Ag2 P4 Sr3 Zn2 [P-3m1], Se-for-P substitution (4-fold site), 1 out of 16 / HSE06 hybrid DFT / DOS near EF (about ±0.4 eV): 0.107 states/eV per atom
Rh7 V3 [C2/m], (110)-oriented surface, 14.5 Å slab / r²SCAN+rVV10 / work function Φ: 4.7 eV
Pd1 Se3 Sn1 [P2_1/m] / optB88-vdW / DOS near EF (about ±0.2 eV): 0.388 states/eV per atom
C1 Ge2 Si3 [Cm], neutral Ge self-interstitial, 36 atoms/cell / BEEF-vdW / DOS near EF (about ±0.4 eV): 0.083 states/eV per atom
Ag3Cu7 [Pmmm], (110) surface, 6.1 Å film / WC (remark: doubtful) / DOS near EF (about ±0.2 eV): 0.378 states/eV per atom
Pt1 V2 [Fmmm] / MEAM (force field) / minimum optical phonon frequency ω_min at the Γ point (imaginary modes negative): 190.8 cm-1
Ca1 Fe2 P1 Si1 [I4mm] / MS1 / DOS near EF (about ±0.4 eV): 0.710 states/eV per atom
NaTlS3 [Cm], neutral Na-on-Tl antisite, 30-atom cell, from the pure elements / r²SCAN+SOC (remark: doubtful: it includes the strain energy of another functional's geometry) / ΔEf: -1.5 eV
Pt5 Rh3 [I4/mmm], neutral Rh vacancy (next to 10 Pt and 2 Rh), 32-atom supercell, Rh-rich conditions / r2SCAN meta-GGA / ΔEf: 0.8 eV
Cd1 Ga1 Sb1 Te1 [R3m], (11-20)-oriented surface, 8.8 Å slab / PET-OMAD-S (machine-learned potential) / E_surf: 0.4 J/m²
AgPbAsS3 [P21/c], (001) surface, 3.6 Å film / r2SCAN meta-GGA / E_surf: 0.2 J/m²
beta-PtO2 [Pnnm], (001)-oriented surface, 7.9 Å slab / LAK / work function Φ: 5.8 eV